crystal & case & method & remark & log10 k_fwd (k_fwd in s⁻¹, adsorbed reactant) at 250 °C \\
\hline
methyl-terminated amorphous SiO₂ with residual OH (2.8 Si-CH₃ and 1.4 OH per nm²), a model of SiOCH & reaction Hthd → thd* + H* (by O-H scission, opening one of the surface's Si-O bonds; Hthd = 2,2,6,6-tetramethyl-3,5-heptanedione (enol)), in-plane cell area 1.45 nm², pressure of the gas 10 Pa & transition-state theory on optB88-vdW//r²SCAN+rVV10 & r2SCAN+rVV10 missed its lab check on sticking probabilities; one patch of a glass that a learned potential made; the slab may have a lower form; with estimated vibrations & -5.4 \\